Cr2Co3Cu [P4/mmm] / PBEsol+DMFT / largest paramagnetic-state d-shell local moment at long times: 0.357 μ_B / largest instantaneous d-shell magnetic moment: 2.008 μ_B / quasiparticle mass renormalization: 1.504
AgSbS [Pnma] / r²SCAN / hole effective mass mh* harmonically averaged over directions: 0.209 m₀ / Hill-averaged shear modulus GH: 12.16 GPa / isotropic Young's modulus in the Voigt–Reuss–Hill (VRH) scheme: 33.56 GPa / Poisson's ratio (Hill): 0.380 / polycrystalline longitudinal sound velocity: 3.429 km/s
cubic perovskite lanthanum aluminate, +2% biaxial strain parallel to (001), zero out-of-plane strain / PBEsol+D3(BJ) / calculated energy band gap: 3.18 eV [expt.: unstrained LaAlO3 (perovskite): band gap 5.6 eV (d-state bandgap)]
MnP-type ruthenium monophosphide, at p = 8 GPa / GGA-PBEsol / cell volume per atom: 12.7 Å^3/atom
BSe [P63/mmc] / LAK / calculated energy band gap: 0.00 eV
RuCo6Ni [P4/mmm] / r²SCAN / magnetic moment: 1.70 μB per atom
In2AlSb3 [I4/mmm], +1.5% uniaxial strain along [110] / r²SCAN / lattice parameter along the a axis: 4.249 Å / c: 17.88 Å / ρ: 6.401 g/cm3 / average nearest-neighbor distance ⟨dNN⟩: 2.913 Å / shortest In–neighbor distance in the first coordination shell: 2.982 Å / first-shell In bond distance (max.): 3.072 Å
AlAuB4 [P6/mmm], at p = 3 GPa / r²SCAN / density of states within about 0.2 eV of the Fermi energy: 0.139 states/eV per atom
Ta5Mn4Ni [P4/mmm] / r²SCAN / elastic constant C33: 382.0 GPa / elastic constant C44: 89.76 GPa / Poisson's ratio (Hill): 0.319 / polycrystalline longitudinal sound velocity: 5.250 km/s / aggregate shear-wave velocity VS: 2.706 km/s / Debye characteristic temperature from elastic data: 373.0 K
tin monosulfide [P21/m], +2% biaxial strain parallel to (001), zero out-of-plane strain / TASK / calculated energy band gap: 1.33 eV [expt.: unstrained SnS (phase not stated): band gap 1.11 eV (77 K, optical absorption)]
H5NCl2 [Imm2] / rev-vdW-DF2 / cell volume per atom: 13.9 Å^3/atom
ZrMn6AlIn3Sn2 [P-6m2], spin-unpolarized / GGA-PBEsol / density of states within about 0.4 eV of the Fermi energy: 1.520 states/eV per atom / energy difference ΔE with respect to the ferromagnetically initialised state: 231.9 meV per Mn atom
Rh5Co [P-3m1] / rVV10 / magnetic moment: 0.34 μB per atom
Co3AgCu4 [P2/m] / GGA-PBEsol / magnetic moment: 0.57 μB per atom
magnesium pyroarsenate [P-1] / SevenNet-0+D3(BJ) (machine-learned potential) / bulk elastic modulus: 93 GPa
NaLi2Rh3S6 [R-3] / HSE / calculated Eg^dir: 2.139 eV / hole effective mass mh* harmonically averaged over directions: 1.467 m₀
C18H10Cl2 [P-1], at p = 1 GPa / HISS / calculated Eg^dir: 1.864 eV / hole effective mass mh* harmonically averaged over directions: 2.565 m₀
VSn3S7Se [P3m1] / DFT-LDA / magnetic moment: 0.09 μB per atom
SrMnPtAs2 [F222] / r²SCAN / density of states within about 0.4 eV of the Fermi energy: 0.440 states/eV per atom / maximum atom-resolved spin moment: 3.642 μ_B
Rb4ZrTiAs4 [I222], constrained to the Rb4ZrTiSb4 lattice / HSE / calculated Eg^dir: 1.163 eV / Hill-averaged shear modulus GH: 5.14 GPa / isotropic Young's modulus in the Voigt–Reuss–Hill (VRH) scheme: 11.04 GPa / Poisson's ratio (Hill): 0.073 / polycrystalline longitudinal sound velocity: 1.915 km/s / aggregate shear-wave velocity VS: 1.299 km/s
Ca5B3O9F [Cm], +6.75% shear strain between [100] and [010] / HSE / calculated energy band gap: 6.10 eV
SiGeO4 [I-4] / optB88-vdW / 50th-percentile optical transition energy: 10.72 eV
HfZrS3 [C2/m], +0.8% uniaxial strain along [100] / GGA-PBEsol / calculated energy band gap: 0.00 eV
Pb3SnMgTe5 [R3m], uniaxial [11-20] strain of -2% / DFT-LDA / hole effective mass mh* harmonically averaged over directions: 0.134 m₀